Computed values

SbAsTe3 (Pnma) | r2SCAN+rVV10 | electron effective mass mn* (density of states) 0.75 m_0 | effective density of states for electrons at T = 300 K 1.6e+19 cm⁻³ | energy separation to the next conduction band 0.00 eV | effective hole mass 0.49 m_0 | hole density-of-states effective mass 1.0 m_0 | hole effective density of states (Nv) at 300 K 2.6e+19 cm⁻³
BaErF5 (C2/c) | r2SCAN meta-GGA | electron effective mass mn* (density of states) 0.67 m_0 | effective density of states for electrons at T = 300 K 1.4e+19 cm⁻³ | energy separation to the next conduction band 0.45 eV | effective hole mass 6.4 m_0 | hole density-of-states effective mass 5.5 m_0 | hole effective density of states (Nv) at 300 K 3.3e+20 cm⁻³
CsAg2YBr6 (R3) | r2SCAN+rVV10 | electron effective mass mn* (density of states) 0.34 m_0 | effective density of states for electrons at T = 300 K 5e+18 cm⁻³ | energy separation to the next conduction band 0.95 eV | effective hole mass 1.3 m_0 | hole density-of-states effective mass 4.2 m_0 | hole effective density of states (Nv) at 300 K 2.1e+20 cm⁻³
CaZn2(AsO4)2 (P-1) | r2SCAN meta-GGA | electron effective mass mn* (density of states) 0.43 m_0 | effective density of states for electrons at T = 300 K 7e+18 cm⁻³ | energy separation to the next conduction band 1.82 eV | effective hole mass 9.0 m_0 | hole density-of-states effective mass 9.5 m_0 | hole effective density of states (Nv) at 300 K 7.3e+20 cm⁻³
RbKHg2Br6 (R3) | r2SCAN+rVV10 | electron effective mass mn* (density of states) 0.34 m_0 | effective density of states for electrons at T = 300 K 5.1e+18 cm⁻³ | energy separation to the next conduction band 4.23 eV | effective hole mass 0.69 m_0 | hole density-of-states effective mass 3.8 m_0 | hole effective density of states (Nv) at 300 K 1.9e+20 cm⁻³
C8H8CuN14O4 (P21/c) | r2SCAN+rVV10 | electron effective mass mn* (density of states) 20 m_0 | effective density of states for electrons at T = 300 K 2.2e+21 cm⁻³ | spacing of the two lowest conduction bands in the spin channel of the CBM 1.55 eV | hole density-of-states effective mass 17 m_0 | hole effective density of states (Nv) at 300 K 1.7e+21 cm⁻³ | E(VB) − E(VB−1) in the spin channel of the valence-band maximum 0.18 eV
C6H13Cl2Fe2NO11 (Cc) | r2SCAN+U+rVV10 | electron effective mass mn* (density of states) 20 m_0 | effective density of states for electrons at T = 300 K 2.3e+21 cm⁻³ | spacing of the two lowest conduction bands in the spin channel of the CBM 0.00 eV | exchange splitting between the conduction band minima of the two spin channels 0.05 eV | effective hole mass 16 m_0 | hole density-of-states effective mass 7.0 m_0
CoGaTeO6 (P42nm) | r2SCAN+U | electron effective mass mn* (density of states) 1.1 m_0 | effective density of states for electrons at T = 300 K 2.9e+19 cm⁻³ | energy separation to the next conduction band 0.07 eV | effective hole mass 4.2 m_0 | hole density-of-states effective mass 5.9 m_0 | hole effective density of states (Nv) at 300 K 3.6e+20 cm⁻³
Na3YBi2Se6 (C2/m) | r2SCAN+rVV10 | electron effective mass mn* (density of states) 1.2 m_0 | effective density of states for electrons at T = 300 K 3.2e+19 cm⁻³ | energy separation to the next conduction band 0.69 eV | effective hole mass 0.58 m_0 | hole density-of-states effective mass 1.0 m_0 | hole effective density of states (Nv) at 300 K 2.6e+19 cm⁻³
Cs3Tb2YSe6 (C2/m) | r2SCAN+rVV10 | electron effective mass mn* (density of states) 1.2 m_0 | effective density of states for electrons at T = 300 K 3.2e+19 cm⁻³ | energy separation to the next conduction band 0.47 eV | effective hole mass 0.78 m_0 | hole density-of-states effective mass 1.5 m_0 | hole effective density of states (Nv) at 300 K 4.5e+19 cm⁻³
Ag2HgOCl2 (Cmc21) | r2SCAN meta-GGA | electron effective mass mn* (density of states) 0.47 m_0 | effective density of states for electrons at T = 300 K 8e+18 cm⁻³ | energy separation to the next conduction band 2.79 eV | effective hole mass 2.2 m_0 | hole density-of-states effective mass 2.3 m_0 | hole effective density of states (Nv) at 300 K 9e+19 cm⁻³
C12H17NS (P21) | r2SCAN+rVV10 | electron effective mass mn* (density of states) 7.4 m_0 | effective density of states for electrons at T = 300 K 5e+20 cm⁻³ | energy separation to the next conduction band 0.00 eV | effective hole mass 5.1 m_0 | hole density-of-states effective mass 11 m_0 | hole effective density of states (Nv) at 300 K 9.4e+20 cm⁻³
C16H16ClNO4 (Cc) | r2SCAN+rVV10 | electron effective mass mn* (density of states) 13 m_0 | effective density of states for electrons at T = 300 K 1.2e+21 cm⁻³ | energy separation to the next conduction band 0.00 eV | effective hole mass 14 m_0 | hole density-of-states effective mass 8.9 m_0 | hole effective density of states (Nv) at 300 K 6.7e+20 cm⁻³
BaPb3O4 (P-62c) | r2SCAN meta-GGA | electron effective mass mn* (density of states) 0.39 m_0 | effective density of states for electrons at T = 300 K 6e+18 cm⁻³ | energy separation to the next conduction band 0.22 eV | effective hole mass 1.3 m_0 | hole density-of-states effective mass 2.0 m_0 | hole effective density of states (Nv) at 300 K 7.4e+19 cm⁻³
Ca3Mn2Si4O14 (C2/c) | r2SCAN+U | electron effective mass mn* (density of states) 6.2 m_0 | effective density of states for electrons at T = 300 K 3.8e+20 cm⁻³ | spacing of the two lowest conduction bands in the spin channel of the CBM 0.00 eV | exchange splitting between the conduction band minima of the two spin channels 1.45 eV | effective hole mass 21 m_0 | hole density-of-states effective mass 11 m_0
barium tungstate (BaWO4) (Cmcm) | r2SCAN meta-GGA | electron effective mass mn* (density of states) 0.74 m_0 | effective density of states for electrons at T = 300 K 1.6e+19 cm⁻³ | energy separation to the next conduction band 0.27 eV | effective hole mass 3.4 m_0 | hole density-of-states effective mass 5.7 m_0 | hole effective density of states (Nv) at 300 K 3.4e+20 cm⁻³
K2HoYSe4 (P2/m) | r2SCAN+rVV10 | electron effective mass mn* (density of states) 1.2 m_0 | effective density of states for electrons at T = 300 K 3.2e+19 cm⁻³ | energy separation to the next conduction band 0.01 eV | effective hole mass 0.71 m_0 | hole density-of-states effective mass 1.3 m_0 | hole effective density of states (Nv) at 300 K 3.8e+19 cm⁻³
Cs2NaGa3F12 (R-3m) | r2SCAN meta-GGA | electron effective mass mn* (density of states) 0.54 m_0 | effective density of states for electrons at T = 300 K 9.8e+18 cm⁻³ | energy separation to the next conduction band 3.03 eV | effective hole mass 11 m_0 | hole density-of-states effective mass 19 m_0 | hole effective density of states (Nv) at 300 K 2.1e+21 cm⁻³
Gd3IO8 (Cmcm) | r2SCAN meta-GGA | electron effective mass mn* (density of states) 0.89 m_0 | effective density of states for electrons at T = 300 K 2.1e+19 cm⁻³ | spacing of the two lowest conduction bands in the spin channel of the CBM 0.62 eV | effective hole mass 3.0 m_0 | hole density-of-states effective mass 4.2 m_0 | hole effective density of states (Nv) at 300 K 2.2e+20 cm⁻³
Ti3O3N2 (Cmcm) | r2SCAN meta-GGA | electron effective mass mn* (density of states) 1.6 m_0 | effective density of states for electrons at T = 300 K 5.2e+19 cm⁻³ | energy separation to the next conduction band 0.05 eV | effective hole mass 0.96 m_0 | hole density-of-states effective mass 0.95 m_0 | hole effective density of states (Nv) at 300 K 2.3e+19 cm⁻³
BaSr3Cu8(BO3)8 (P222) | r2SCAN meta-GGA | electron effective mass mn* (density of states) 7.3 m_0 | effective density of states for electrons at T = 300 K 4.9e+20 cm⁻³ | spacing of the two lowest conduction bands in the spin channel of the CBM 0.00 eV | effective hole mass 5.1 m_0 | hole density-of-states effective mass 6.9 m_0 | hole effective density of states (Nv) at 300 K 4.5e+20 cm⁻³
Cs2Ga2As2O (C2/m) | r2SCAN+rVV10 | electron effective mass mn* (density of states) 0.92 m_0 | effective density of states for electrons at T = 300 K 2.2e+19 cm⁻³ | energy separation to the next conduction band 0.86 eV | effective hole mass 1.5 m_0 | hole density-of-states effective mass 5.4 m_0 | hole effective density of states (Nv) at 300 K 3.2e+20 cm⁻³
Mg3Fe4V6O24 (P-1) | r2SCAN+U | electron effective mass mn* (density of states) 16 m_0 | effective density of states for electrons at T = 300 K 1.6e+21 cm⁻³ | spacing of the two lowest conduction bands in the spin channel of the CBM 0.01 eV | effective hole mass 10 m_0 | hole density-of-states effective mass 8.0 m_0 | hole effective density of states (Nv) at 300 K 5.6e+20 cm⁻³
NaBe2AsH2 (P21/m) | r2SCAN meta-GGA | electron effective mass mn* (density of states) 1.7 m_0 | effective density of states for electrons at T = 300 K 5.4e+19 cm⁻³ | energy separation to the next conduction band 0.48 eV | effective hole mass 1.3 m_0 | hole density-of-states effective mass 2.5 m_0 | hole effective density of states (Nv) at 300 K 1e+20 cm⁻³
Na2AlF5 (Cmcm) | r2SCAN meta-GGA | electron effective mass mn* (density of states) 0.62 m_0 | effective density of states for electrons at T = 300 K 1.2e+19 cm⁻³ | energy separation to the next conduction band 1.15 eV | effective hole mass 12 m_0 | hole density-of-states effective mass 13 m_0 | hole effective density of states (Nv) at 300 K 1.1e+21 cm⁻³
Sr5W2N7 (P-1) | r2SCAN meta-GGA | electron effective mass mn* (density of states) 2.1 m_0 | effective density of states for electrons at T = 300 K 7.5e+19 cm⁻³ | energy separation to the next conduction band 0.06 eV | effective hole mass 13 m_0 | hole density-of-states effective mass 8.7 m_0 | hole effective density of states (Nv) at 300 K 6.4e+20 cm⁻³
K2MgCuH5 (Cmc21) | r2SCAN meta-GGA | electron effective mass mn* (density of states) 2.5 m_0 | effective density of states for electrons at T = 300 K 1e+20 cm⁻³ | energy separation to the next conduction band 0.00 eV | effective hole mass 1.5 m_0 | hole density-of-states effective mass 2.9 m_0 | hole effective density of states (Nv) at 300 K 1.2e+20 cm⁻³
C14H12N6S2 (P-1) | r2SCAN+rVV10 | electron effective mass mn* (density of states) 13 m_0 | effective density of states for electrons at T = 300 K 1.2e+21 cm⁻³ | energy separation to the next conduction band 0.00 eV | effective hole mass 9.8 m_0 | hole density-of-states effective mass 9.6 m_0 | hole effective density of states (Nv) at 300 K 7.5e+20 cm⁻³
La4O4Se3 (Amm2) | r2SCAN meta-GGA | electron effective mass mn* (density of states) 0.79 m_0 | effective density of states for electrons at T = 300 K 1.8e+19 cm⁻³ | energy separation to the next conduction band 1.06 eV | effective hole mass 0.46 m_0 | hole density-of-states effective mass 3.8 m_0 | hole effective density of states (Nv) at 300 K 1.8e+20 cm⁻³
Fr2KInBr6 (Fm-3m) | r2SCAN+rVV10 | electron effective mass mn* (density of states) 0.43 m_0 | effective density of states for electrons at T = 300 K 7.1e+18 cm⁻³ | energy separation to the next conduction band 2.06 eV | effective hole mass 2.3 m_0 | hole density-of-states effective mass 8.4 m_0 | hole effective density of states (Nv) at 300 K 6.1e+20 cm⁻³
NaPb2YBr8 (P2/m) | r2SCAN+rVV10 | electron effective mass mn* (density of states) 1.9 m_0 | effective density of states for electrons at T = 300 K 6.5e+19 cm⁻³ | energy separation to the next conduction band 0.05 eV | effective hole mass 1.3 m_0 | hole density-of-states effective mass 2.4 m_0 | hole effective density of states (Nv) at 300 K 9.1e+19 cm⁻³
SrEuCl2F2 (P4mm) | r2SCAN meta-GGA | electron effective mass mn* (density of states) 0.40 m_0 | effective density of states for electrons at T = 300 K 6.4e+18 cm⁻³ | spacing of the two lowest conduction bands in the spin channel of the CBM 0.64 eV | exchange splitting between the conduction band minima of the two spin channels 0.19 eV | hole density-of-states effective mass 32 m_0 | hole effective density of states (Nv) at 300 K 4.6e+21 cm⁻³